Computed values

Within DFT-PBEsol, Eu2CuAu3Ge4 [C222] is found to have an energy of formation of -0.6 eV per atom.
Hf2CoIr2NiAl2 [P-4m2] was studied in DFT-r2SCAN, where its volume equals 15 Å³ per atom.
Within r2SCAN+D3(BJ)-ATM, C6H8FNS2 [P4_1] (remark: doubtful) is found to have a mean electron mass of 5.80 electron masses.
Within DFT-PBEsol, BeZnTe2 [P-4m2] is found to have a volume of 25 Å³ per atom.